Calculated properties

CH3C(CH)O/NiSi2(111) (Si-terminated) was studied in optB88-vdW//rev-vdW-DF2 (remark: the same calculation in rev-vdW-DF2 missed its lab check), where its formation energy referenced to gas-phase CH4, H2O and H2 equals 2.16 eV.
the aqueous cleavage of the Si-N bond of Si(OH)3-NH2 (a cluster model of silicon nitride) by acid hydrolysis with H3O⁺ (6 further explicit waters, etchant at 1 mol/L, associative path) was studied in r2SCAN-D4/SMD//B3LYP-D4 (remark: this method missed its lab check; the change with temperature is unreliable; ωB97M-V's Si-N barriers are far below those from measured etch rates), where its log10 of the pseudo-first-order Eyring rate constant per bond in s⁻¹ at 80 °C and 1 mol/L etchant equals 9.7 and its log10 of the pseudo-first-order Eyring rate constant per bond in s⁻¹ at 160 °C and 1 mol/L etchant equals 9.7.
Within r²SCAN, polar orthorhombic (Pca21) ZrO2 with Al on 6.25% of the cation sites, Y on 6.25% of the cation sites and compensating vacancies on 3.12% of the O sites (stress-free, one quasi-random Zr28Al2Y2O62 cell, single domain, axis 1 the long one and 3 along the polarization as counted from fluorite) (remark: not checked against measurements; a more distorted form of the stress-free polar phase is lower) is found to have a piezoelectric tensor component d33 of -3.5 pm/V, a piezoelectric tensor component d31 of -4.9 pm/V, a piezoelectric tensor component d32 of -1.8 pm/V, a piezoelectric tensor component d15 of -5.5 pm/V, a piezoelectric tensor component d24 of 10.9 pm/V and an effective d33,f of a film clamped by its substrate, along c of -5.29 pm/V.
Within PBE0-D3(BJ)/SMD//B3LYP-D4 with no outer waters, the aqueous conversion of [CeBr(H2O)8]²⁺ (tricapped trigonal prismatic, doublet) to [CeBr(H2O)6]²⁺ (pentagonal bipyramidal, doublet) (balanced with H2O(l)) (remark: not checked against measurements) is found to have a standard free energy change ΔG° at 25 °C of 10.1 kJ mol⁻¹.
one Ir atom on free-standing monolayer 1T-PtS2 with one S vacancy in the upper face was studied in rev-vdW-DF2 on r2SCAN+rVV10 geometries (remark: not checked against measurements; from below, a trap on the path costs more to leave), where its through-layer migration barrier for an atom landing on the upper face, relative to its landing site equals 2.05 eV and its activation energy for passing through the sheet from below, starting from the landing site equals 0.72 eV.
The band of the bend of OH bonded to two Al and Mo (2 modes per cell) at the reacting site after the step O-H* + O-MoF5* → (O)2MoF4* + HF (earlier: MoF6 binds at O-H and loses F as HF) on hydroxylated (0001) surface of α-Al2O3 at a bridging OH coverage of 15.3 nm⁻² (1.4 nm² surface cell) was studied in r2SCAN+rVV10 (remark: the product may have lower forms; less sure, as it couples to atoms that were held), where its contribution of the assigned motion to the band equals 41 %.
Ag_2 on 2D hexagonal BN (monolayer) (most favorable adsorption geometry found, cluster unreacted with the surface) was studied in r2SCAN+rVV10 (remark: this method missed its lab check), where its E_b/n relative to isolated adatoms (positive = attractive) equals 0.89 eV, its adatom detachment energy (one atom, final state an isolated adatom) equals 1.78 eV, its E_form per atom (vs. bulk metal) equals 1.99 eV and its cohesive energy per atom of the adsorbed cluster, including its bonding to the surface, vs. free atoms (positive = bound) equals 1.19 eV.
HfCl4 adsorbed on a full inhibitor layer of (dimethylamino)trimethylsilane (bound by SiMe3(NMe2) + H* → SiC3H9* + C2H7N; 2.8 per nm²), less one molecule per cell, on Cu2O(100) surface bearing 5.6 bridging OH groups per nm², representing the native oxide of copper (surface cell area 1.43 nm², p = 10 Pa) was studied in transition-state theory on rev-vdW-DF2//r2SCAN+rVV10 (remark: not checked against measurements; with estimated vibrations), where its log10 of the equilibrium fractional coverage by the intact molecule at 250 °C, ignoring reactions equals -1.1.